Computed values

crystal; system; method; remark; result
polar orthorhombic (Pca21) ZrO2 with uncompensated vacancies on 4.69% of the O sites; stress-free, Zr32O61 cell; HSE06 hybrid DFT; not checked against measurements; "mean static k value at fixed strain 24.6; direction-averaged optical permittivity 5.26; εaa(0) at fixed strain, a being the long axis 21.4; εb at fixed strain (static) 26.2; ε33^S (static, polar axis c) 26.2"
Zr-substituted perovskite SrTiO₃ (1 Zr on Ti sites per 4 formula units); monodomain (001) film commensurately strained to SrRuO₃, P4 phase, a ≤ b in pseudocubic notation, fixed-strain conditions at 0 K; r2SCAN+rVV10 with PBEsol's Born charges and ε∞; "this method missed its lab check; functionals give different space groups; for one orientation of the dopants; the cell is polar, so this may be a frozen ferroelectric's response; omits the quantum motion that keeps real SrTiO3 non-polar"; "mean static relative permittivity 290; static relative permittivity along the film normal 42.1; εa(0) 414; static dielectric tensor component εbb 414; static k value in the c direction 42.1"
P42/nmc tetragonal ZrO₂, Sc on 6.25% of cation sites, compensating O vacancies on 1.56% of O sites; εxx = εyy = -2% referred to the polar phase's (111) plane, this phase's own lowest-energy orientation, one SQS realization, Zr₃₀Sc₂O₆₃; r2SCAN meta-GGA; the same calculation in r2SCAN+rVV10 missed its lab check; "mean static k value at fixed strain 42.1; out-of-plane static permittivity at fixed strain, fourfold axis about 55° from the film normal 53.2; lowest principal static κ at fixed strain 19.2; intermediate principal static dielectric constant at constant strain 38.9; highest principal component of the static clamped-strain permittivity 68.3"
P42/nmc-phase ZrO₂ with 6.25% Gd and 3.12% Ti cation substitution, compensated by vacancies on 1.56% of the O sites; zero pressure, one Zr₂₉Gd₂TiO₆₃ SQS; r2SCAN+rVV10; this method missed its lab check; "mean static k value at fixed strain 37.9; lowest principal static κ at fixed strain 21.7; intermediate principal static dielectric constant at constant strain 42.3; highest principal component of the static clamped-strain permittivity 49.7"
anatase-phase TiO₂ with 2 Ga substituted for Ti and 2 Li inserted interstitially in a cell of 8 formula units; stress-free P-1 cell, most stable atomic arrangement found, axes from the ideal anatase lattice (a ≤ b), evaluated for a single domain at 0 K with strain clamped; DFT-LDA; the same calculation in r2SCAN+rVV10 missed its lab check; "mean static relative permittivity 42.9; εa(0) 63.0; static dielectric tensor component εbb 41.9; static k value in the c direction 23.8"
rutile-phase TiO₂; (001)-oriented film with 50% of the coherent strain on WO₂, I-4 symmetry, axes of the ideal rutile cell, a ≤ b, monodomain at 0 K and fixed strain; DFT-LDA; "the same calculation in r2SCAN+rVV10 missed its lab check; undoped rutile TiO2 comes out much too soft"; "mean static relative permittivity 143; static relative permittivity along the film normal 218; εa(0) 106; static dielectric tensor component εbb 106; static k value in the c direction 218"
Ba-substituted perovskite SrTiO₃ (1 Ba on Sr sites per 8 formula units); stress-free, space group R3, pseudocubic axes a ≤ b ≤ c, single domain at 0 K and fixed strain; GGA-PBEsol; "the same calculation in r2SCAN+rVV10 missed its lab check; a very soft mode makes the permittivity uncertain along one axis; functionals disagree over twofold along one direction; functionals disagree on how polar it is; the cell is polar, so this may be a frozen ferroelectric's response; its symmetry isn't settled; omits the quantum motion that keeps real SrTiO3 non-polar"; "mean static relative permittivity 231; εa(0) 231; static dielectric tensor component εbb 231; static k value in the c direction 231"
Sr-doped monoclinic Hf₀.₅Zr₀.₅O₂ (P21/c) with Sr on 3.12% of cation sites and charge-compensating vacancies on 1.56% of O sites; εxx = εyy = +2% referred to the polar phase's (001) plane, this phase's own lowest-energy orientation, one SQS realization, Zr₁₆Hf₁₅SrO₆₃; GGA-PBEsol; not checked against measurements; "mean static k value at fixed strain 19.5; static permittivity normal to the film at fixed strain, with its long axis in the film's plane and its twofold axis in the film's plane 22.0; direction-averaged optical permittivity 5.05; lowest principal static κ at fixed strain 16.5; intermediate principal static dielectric constant at constant strain 19.9; highest principal component of the static clamped-strain permittivity 22.0"
perovskite CaZrO3; (110) film at -2% biaxial strain, space group Pnma, pseudocubic axes a ≤ b, single domain at 0 K and fixed strain; DFT-LDA; not checked against measurements; "mean static relative permittivity 30.2; static relative permittivity along the film normal 28.0; εa(0) 27.4; static dielectric tensor component εbb 27.4; static k value in the c direction 35.6"
monoclinic (P21/c) HfO2 with W on 6.25% of the cation sites and compensating vacancies on 3.12% of the cation sites; stress-free, one quasi-random Hf29W2O64 cell; r2SCAN meta-GGA; -; "mean static k value at fixed strain 18.5; lowest principal static κ at fixed strain 15.9; intermediate principal static dielectric constant at constant strain 19.3; highest principal component of the static clamped-strain permittivity 20.2"
P42/nmc-phase Hf₀.₅Zr₀.₅O₂ with 12.5% La and 6.25% Ce cation substitution, compensated by vacancies on 3.12% of the O sites; zero pressure, one Hf₁₃Zr₁₃La₄Ce₂O₆₂ SQS; r2SCAN meta-GGA; "the same calculation in r2SCAN+rVV10 missed its lab check; the tetragonal cell is distorted, and is tetragonal only on average"; "mean static k value at fixed strain 32.1; lowest principal static κ at fixed strain 26.0; intermediate principal static dielectric constant at constant strain 34.6; highest principal component of the static clamped-strain permittivity 35.7"
tetragonal (P42/nmc) HfO₂ doped with 6.25 at.% Ce (cation basis); εxx = εyy = -2% referred to the polar phase's (001) plane, this phase's own lowest-energy orientation, one SQS realization, Hf₃₀Ce₂O₆₄; r2SCAN+rVV10; "this method missed its lab check; functionals disagree widely"; "mean static k value at fixed strain 65.9; mechanically clamped static dielectric constant in the film's thickness direction, with the fourfold axis in that direction 18.1; lowest principal static κ at fixed strain 18.1; intermediate principal static dielectric constant at constant strain 75.5; highest principal component of the static clamped-strain permittivity 104.0"